## monoclinic HfO2(001) after amination to coverages of 3.8 nm⁻² bridging NH2 and 3.8 nm⁻² bridging OH, reaction O-H* + MoO2Cl2 → O-MoO2Cl* + HCl at a full inhibitor layer of aniline (bound by aniline + NH2* → C6H6N* + NH3; 3.8 per nm²), less one molecule per cell,, 1.06 nm² supercell, gas pressure 10 Pa
transition-state theory on optB88-vdW//r²SCAN+rVV10 results
remark: not checked against measurements; from a constrained structure, not a true saddle; the slab has a lower form; the true top may be higher; with estimated vibrations
log k (base 10, k in s⁻¹) for the surface reaction from the adsorbed state at 400 °C: 4.2

## TiN(100) (clean surface), bis(ethylcyclopentadienyl)ruthenium adsorbed on a full inhibitor layer of diethyl disulfide (bound by Et2S2 → 2 C2H5S*; 2.8 per nm²), less one molecule per cell,, 1.78 nm² supercell
rev-vdW-DF2//r²SCAN+rVV10 results
remark: not checked against measurements
molecular adsorption energy (negative if bound): -0.69 eV

## non-crystalline SiO2 with 4.1 surface OH groups per square nanometer, reaction O-H* + HfCp(NMe2)3 → O-Hf(C5H5)(NMe2)2* + HNMe2 (HfCp(NMe2)3 = (cyclopentadienyl)tris(dimethylamido)hafnium) at a full inhibitor layer of (dimethylamino)dimethyl(octyl)silane (bound by SiMe2(nOct)(NMe2) + H* → SiC10H23* + C2H7N; 2.8 per nm²), less one molecule per cell,, 1.45 nm² supercell, gas pressure 10 Pa
transition-state theory on rev-vdW-DF2//r²SCAN+rVV10 results
remark: not checked against measurements; an unconfirmed saddle; one patch of a glass that a learned potential made; the reference layer relaxed to a lower form; the slab has a lower form; with estimated vibrations
Arrhenius activation energy of the reaction from the adsorbed state at 250 °C: 1.12 eV
log k (base 10, k in s⁻¹) for the surface reaction from the adsorbed state at 250 °C: -1.6
log10 of the backward rate constant (s⁻¹) at 250 °C: 6.6
base-10 logarithm of the reactive sticking coefficient, 250 °C: -14.3